Computed values

[r2SCAN+rVV10 and r2SCAN] Al2BiAs (No. 122): maximum squared thickness-shear coupling factor = 0.4 %, largest thin-film piezoelectric coefficient e31,f = 0.16 C/m², largest energy harvesting figure of merit e31,f²/ε = 0.2 GPa
[r2SCAN + spin-orbit coupling] Mg3MoN4 (Pmn21), holes: absolute Seebeck coefficient S(T = 900 K) at doping level N = 1e+18 cm⁻³ = 856 μV K⁻¹, absolute Seebeck coefficient S(T = 900 K) at doping level N = 1e+19 cm⁻³ = 658 μV K⁻¹, absolute Seebeck coefficient S(T = 900 K) at doping level N = 1e+20 cm⁻³ = 460 μV K⁻¹, absolute Seebeck coefficient S(T = 900 K) at doping level N = 1e+21 cm⁻³ = 265 μV K⁻¹
[r2SCAN+U] low-temperature 4H-strontium manganite (remark: has imaginary modes): largest phonon frequency in the Brillouin zone = 816 cm^-1
[DFT (r2SCAN)] YWN3 (No. 15): F_vib(50 K) = 73 meV atom⁻¹, F_vib(100 K) = 71 meV atom⁻¹, F_vib(200 K) = 61 meV atom⁻¹, F_vib(298 K) = 43 meV atom⁻¹, F_vib(600 K) = -45 meV atom⁻¹, F_vib(1000 K) = -216 meV atom⁻¹
[r2SCAN and r2SCAN+rVV10] gold(III) fluoride (No. 178) (remark: has imaginary modes): high-frequency dielectric constant = 3.45, refraction index = 1.86, birefringence Δn = 0.306, below-gap reflectance = 0.090, αe = 6.36 Å³ per formula unit, wavenumber of the highest-lying longitudinal polar phonon = 643 cm^-1
[DFT (r2SCAN)] CuCrTeO6 (P42nm), at 300 K: frequency at which the normalised accumulated lattice thermal conductivity reaches 50% = 96 cm^-1, frequency at which the normalised accumulated lattice thermal conductivity reaches 90% = 197 cm^-1
[hybrid DFT (HSE06)] BiGaO3 (No. 8): high-frequency dielectric constant = 4.83, refraction index = 2.20, birefringence Δn = 0.197, below-gap reflectance = 0.140, αe = 8.72 Å³ per formula unit
[DFT (r2SCAN)] Ti2FePtSb2 (No. 122): ν of the strongest IR band = 282 cm^-1, integrated molar absorption coefficient of the strongest IR band = 1460 km/mol, total infrared absorption intensity = 4521 km/mol, wavenumber of the highest-lying longitudinal polar phonon = 326 cm^-1
[DFT (r2SCAN)] tellurium dioxide (No. 46): mean Te on-site force constant = 406 N/m, mean O on-site force constant = 196 N/m
[r2SCAN+rVV10] C4H4CdN10 (Pbcn): RMS atomic displacement (N, a axis, 298 K) = 0.129 Å, u_rms(N) along b at 298 K = 0.107 Å, u_rms of N along c at 298 K = 0.114 Å, RMS atomic displacement (H, a axis, 298 K) = 0.207 Å, u_rms(H) along b at 298 K = 0.171 Å, u_rms of H along c at 298 K = 0.167 Å
[r2SCAN+U] Sr4CrMoO8 (No. 12): Sr RMS displacement per axis at 0 K = 0.039 Å, Cr RMS displacement per axis at 0 K = 0.035 Å, Mo RMS displacement per axis at 0 K = 0.030 Å, O RMS displacement per axis at 0 K = 0.059 Å
[r2SCAN + spin-orbit coupling] PbZrO4 (I41md), holes: absolute Seebeck coefficient S(T = 600 K) at doping level N = 1e+18 cm⁻³ = 670 μV K⁻¹, absolute Seebeck coefficient S(T = 600 K) at doping level N = 1e+19 cm⁻³ = 472 μV K⁻¹, absolute Seebeck coefficient S(T = 600 K) at doping level N = 1e+20 cm⁻³ = 278 μV K⁻¹, absolute Seebeck coefficient S(T = 600 K) at doping level N = 1e+21 cm⁻³ = 112 μV K⁻¹
[r2SCAN + spin-orbit coupling] Pb3Zr2TiO9 (No. 8), hole carriers: absolute Seebeck coefficient S(T = 600 K) at doping level N = 1e+18 cm⁻³ = 612 μV K⁻¹, absolute Seebeck coefficient S(T = 600 K) at doping level N = 1e+19 cm⁻³ = 414 μV K⁻¹, absolute Seebeck coefficient S(T = 600 K) at doping level N = 1e+20 cm⁻³ = 222 μV K⁻¹, absolute Seebeck coefficient S(T = 600 K) at doping level N = 1e+21 cm⁻³ = 91 μV K⁻¹
[DFT (r2SCAN)] Al4B6O15 (R3), at 300 K: cutoff frequency for 50% of the phonon heat transport in 100 nm grains = 114 cm^-1, cutoff frequency for 90% of the phonon heat transport in 100 nm grains = 273 cm^-1
[HSE06 + spin-orbit coupling] Bi3ScO6 (No. 148), hole carriers: absolute Seebeck coefficient S(T = 300 K) at doping level N = 1e+18 cm⁻³ = 654 μV K⁻¹, absolute Seebeck coefficient S(T = 300 K) at doping level N = 1e+19 cm⁻³ = 456 μV K⁻¹, absolute Seebeck coefficient S(T = 300 K) at doping level N = 1e+20 cm⁻³ = 262 μV K⁻¹, absolute Seebeck coefficient S(T = 300 K) at doping level N = 1e+21 cm⁻³ = 90 μV K⁻¹
[r2SCAN + spin-orbit coupling] barium metatantalate (No. 162), n-type carriers (remark: The electrons are so heavy that they may hop rather than move in bands, which the calculation assumes): largest ratio of power factor to scattering time at room temperature = 19 ×10¹⁰ W/(m K² s), largest ratio of power factor to scattering time at 600 K = 21 ×10¹⁰ W/(m K² s), largest ratio of power factor to scattering time at 900 K = 21 ×10¹⁰ W/(m K² s)